## ZrO2 in the tetragonal P42/nmc structure with Y replacing 6.25% of the cations and Cl replacing 3.12% of the anions, zero pressure, one Zr30Y2O62Cl2 SQS
DFT-r2SCAN results
remark: the same calculation in r2SCAN+rVV10 missed its lab check
energy referenced to the polar Pca21 structure: 28.5 meV per formula unit

## La/Mo co-substituted ZrO2 (monoclinic, P21/c) with cation fractions of 6.25% and 3.12%, respectively, zero pressure, one Zr29La2MoO64 SQS
DFT-PBEsol results
remark: not checked against measurements
energy referenced to the polar Pca21 structure: -31.6 meV per formula unit

## antipolar orthorhombic (Pbca) ZrO2 with Ba on 6.25% of the cation sites and Nb on 12.5% of the cation sites, stress-free, one quasi-random Zr26Nb4Ba2O64 cell
DFT (LDA) results
remark: not checked against measurements
energy referenced to the polar Pca21 structure: -16.2 meV per formula unit

## monoclinic (P21/c) Hf0.75Zr0.25O2 with La on 6.25% of the cation sites and compensating vacancies on 1.56% of the O sites, stress-free, one quasi-random Hf23Zr7La2O63 cell
r²SCAN+rVV10 results
remark: not checked against measurements
energy referenced to the polar Pca21 structure: -14.0 meV per formula unit

## Ca/W co-doped tetragonal HfO2 (P42/nmc) with 3.12% Ca and 3.12% W on the cation sites, zero pressure, one Hf30CaWO64 SQS
DFT (LDA) results
remark: the same calculation in r2SCAN+rVV10 missed its lab check
energy referenced to the polar Pca21 structure: 47.3 meV per formula unit

## Ge/Ce co-doped tetragonal ZrO2 (P42/nmc) with 6.25% Ge and 6.25% Ce on the cation sites, zero pressure, one Zr28Ge2Ce2O64 SQS
DFT (LDA) results
remark: the same calculation in r2SCAN+rVV10 missed its lab check
energy referenced to the polar Pca21 structure: -75.2 meV per formula unit

## antipolar orthorhombic (Pbca) ZrO2 with Ge on 3.12% of the cation sites and Sn on 3.12% of the cation sites, stress-free, one quasi-random Zr30GeSnO64 cell
r²SCAN+rVV10 results
remark: not checked against measurements
energy referenced to the polar Pca21 structure: 2.1 meV per formula unit

## monoclinic-phase ZrO2 (P21/c) with 1.56% of anion sites occupied by N and 1.56% by F, relaxed lattice, Zr32O62NF simulation cell
HSE06 on r²SCAN+rVV10 geometries results
remark: not checked against measurements
energy referenced to the polar Pca21 structure: -65.5 meV per formula unit

## monoclinic (P21/c) Hf0.5Zr0.5O2 with Ho on 12.5% of the cation sites and compensating vacancies on 3.12% of the O sites, stress-free, one quasi-random Hf14Zr14Ho4O62 cell
DFT-PBEsol results
remark: not checked against measurements
energy referenced to the polar Pca21 structure: -29.2 meV per formula unit

## monoclinic Hf0.5Zr0.5O2 of space group P21/c doped with Al (6.25% of cation sites) and Gd (6.25% of cation sites), compensated by vacancies on 3.12% of O sites, zero pressure, one Hf14Zr14Al2Gd2O62 SQS
HSE06 on r²SCAN+rVV10 geometries results
remark: not checked against measurements; a more distorted form of the stress-free monoclinic phase is lower
energy referenced to the polar Pca21 structure: -50.3 meV per formula unit

## Sc/W co-doped tetragonal Hf0.5Zr0.5O2 (P42/nmc) with 6.25% Sc and 3.12% W on the cation sites, zero pressure, one Zr15Hf14Sc2WO64 SQS
DFT-PBEsol results
remark: the same calculation in r2SCAN+rVV10 missed its lab check
energy referenced to the polar Pca21 structure: 43.1 meV per formula unit

## La-doped tetragonal HfO2 (P42/nmc, 12.5% cation substitution, 3.12% of O sites vacant for charge compensation) with dopants sequentially filling adjacent cation planes perpendicular to the b axis of the polar phase, relaxed lattice, Hf28La4O62 simulation cell
DFT-PBEsol results
remark: the same calculation in r2SCAN+rVV10 missed its lab check; the tetragonal cell is distorted, and is tetragonal only on average
energy referenced to the polar Pca21 structure: -11.3 meV per formula unit

## non-polar orthorhombic (Pbcn) HfO2 with Sc on 9.38% of the cation sites and P on 9.38% of the cation sites, stress-free, one quasi-random Hf26Sc3P3O64 cell
DFT-r2SCAN results
remark: not checked against measurements
energy referenced to the polar Pca21 structure: 49.2 meV per formula unit

## Si/Ce co-substituted HfO2 (monoclinic, P21/c) with cation fractions of 3.12% and 3.12%, respectively, zero pressure, one Hf30SiCeO64 SQS
DFT-PBEsol results
remark: not checked against measurements
energy referenced to the polar Pca21 structure: -51.8 meV per formula unit

## La,H-codoped monoclinic Hf0.5Zr0.5O2 (P21/c) with La on 3.12% of cation sites and H on 1.56% of anion sites, zero pressure, one Zr16Hf15LaO63H SQS
r²SCAN+rVV10 results
remark: not checked against measurements
energy referenced to the polar Pca21 structure: -24.9 meV per formula unit

## P42/nmc-phase Hf0.5Zr0.5O2 whose cation sites are 18.8% Ho and whose O sites are 4.69% vacant, the vacancies compensating the dopant, zero pressure, one Hf13Zr13Ho6O61 SQS
HSE06 on r²SCAN+rVV10 geometries results
remark: the same calculation in r2SCAN+rVV10 missed its lab check; the polar phase is strongly distorted; a more distorted form of the stress-free polar phase is lower; the tetragonal cell is distorted, and is tetragonal only on average; nearer to cubic than to tetragonal
energy referenced to the polar Pca21 structure: -66.5 meV per formula unit

## non-polar orthorhombic (Pbcn) Hf0.5Zr0.5O2 with N on 3.12% of the anion sites and F on 3.12% of the anion sites, stress-free, one quasi-random Hf16Zr16O60N2F2 cell
DFT-r2SCAN results
remark: not checked against measurements
energy referenced to the polar Pca21 structure: 68.8 meV per formula unit

## tetragonal (P42/nmc) HfO2 co-doped with Al on 3.12% and Y on 3.12% of the cation sites, with compensating vacancies on 1.56% of the O sites, zero pressure, one Hf30AlYO63 SQS
DFT (LDA) results
remark: the same calculation in r2SCAN+rVV10 missed its lab check; the tetragonal cell is distorted, and is tetragonal only on average
energy referenced to the polar Pca21 structure: 20.5 meV per formula unit

## Al/V co-doped tetragonal ZrO2 (P42/nmc) with 3.12% Al and 3.12% V on the cation sites, zero pressure, one Zr30AlVO64 SQS
DFT-PBEsol results
remark: the same calculation in r2SCAN+rVV10 missed its lab check
energy referenced to the polar Pca21 structure: -5.0 meV per formula unit

## antipolar orthorhombic (Pbca) ZrO2 with N on 3.12% of the anion sites and H on 3.12% of the anion sites, relaxed lattice, Zr32O60N2H2 simulation cell
DFT-PBEsol results
remark: not checked against measurements
energy referenced to the polar Pca21 structure: -9.2 meV per formula unit

## tetragonal (P42/nmc) Hf0.75Zr0.25O2 with Al on 12.5% of the cation sites and compensating vacancies on 3.12% of the O sites, stress-free, one quasi-random Hf21Zr7Al4O62 cell
r²SCAN+rVV10 results
remark: this method missed its lab check; the tetragonal cell is distorted, and is tetragonal only on average
energy referenced to the polar Pca21 structure: -42.2 meV per formula unit

## Al/W co-doped tetragonal Hf0.5Zr0.5O2 (P42/nmc) with 12.5% Al and 6.25% W on the cation sites, zero pressure, one Hf13Zr13Al4W2O64 SQS
DFT-PBEsol results
remark: the same calculation in r2SCAN+rVV10 missed its lab check; the tetragonal cell is distorted, and is tetragonal only on average
energy referenced to the polar Pca21 structure: -45.2 meV per formula unit

## (Si, Sn):HfO2, antipolar orthorhombic Pbca, Si/(all cations) = 6.25%, Sn/(all cations) = 6.25%, zero pressure, one Hf28Si2Sn2O64 SQS
r²SCAN+rVV10 results
remark: not checked against measurements; the polar phase is strongly distorted
energy referenced to the polar Pca21 structure: 19.8 meV per formula unit

## Sr/Ta co-doped tetragonal Hf0.5Zr0.5O2 (P42/nmc) with 6.25% Sr and 12.5% Ta on the cation sites, zero pressure, one Hf13Zr13Ta4Sr2O64 SQS
DFT-PBEsol results
remark: the same calculation in r2SCAN+rVV10 missed its lab check; the tetragonal cell is distorted, and is tetragonal only on average
energy referenced to the polar Pca21 structure: 3.7 meV per formula unit

## Sr/Ta co-substituted HfO2 (monoclinic, P21/c) with cation fractions of 3.12% and 6.25%, respectively, zero pressure, one Hf29Ta2SrO64 SQS
HSE06 on r²SCAN+rVV10 geometries results
remark: not checked against measurements
energy referenced to the polar Pca21 structure: -62.5 meV per formula unit

## (Mg, W):HfO2, antipolar orthorhombic Pbca, Mg/(all cations) = 3.12%, W/(all cations) = 3.12%, zero pressure, one Hf30MgWO64 SQS
HSE06 on r²SCAN+rVV10 geometries results
remark: not checked against measurements
energy referenced to the polar Pca21 structure: -12.1 meV per formula unit

## La/P co-substituted Hf0.5Zr0.5O2 (monoclinic, P21/c) with cation fractions of 3.12% and 3.12%, respectively, zero pressure, one Hf15Zr15LaPO64 SQS
HSE06 on r²SCAN+rVV10 geometries results
remark: not checked against measurements
energy referenced to the polar Pca21 structure: -44.6 meV per formula unit

## ZrO2 in the tetragonal P42/nmc structure with Gd replacing 12.5% of the cations and F replacing 6.25% of the anions, zero pressure, one Zr28Gd4O60F4 SQS
HSE06 on r²SCAN+rVV10 geometries results
remark: the same calculation in r2SCAN+rVV10 missed its lab check
energy referenced to the polar Pca21 structure: 14.8 meV per formula unit

## Ga/V co-substituted ZrO2 (monoclinic, P21/c) with cation fractions of 9.38% and 9.38%, respectively, zero pressure, one Zr26Ga3V3O64 SQS
HSE06 on r²SCAN+rVV10 geometries results
remark: not checked against measurements; the polar phase is strongly distorted
energy referenced to the polar Pca21 structure: -52.9 meV per formula unit

## non-polar orthorhombic (Pbcn) ZrO2 with Se on 6.25% of the anion sites, relaxed lattice, Zr32O60Se4 simulation cell
r²SCAN+rVV10 results
remark: not checked against measurements
energy referenced to the polar Pca21 structure: 44.5 meV per formula unit

## Ba/Mo co-doped tetragonal HfO2 (P42/nmc) with 3.12% Ba and 3.12% Mo on the cation sites, zero pressure, one Hf30BaMoO64 SQS
HSE06 on r²SCAN+rVV10 geometries results
remark: the same calculation in r2SCAN+rVV10 missed its lab check
energy referenced to the polar Pca21 structure: 27.7 meV per formula unit

## monoclinic Hf0.5Zr0.5O2 (P21/c) with Sr on 3.12% of its metal sites, 1.56% of its O sites vacant as charge compensation and an extra 1.56% vacant without it, zero pressure, one Zr16Hf15SrO62 SQS
DFT (LDA) results
remark: not checked against measurements
energy referenced to the polar Pca21 structure: -25.1 meV per formula unit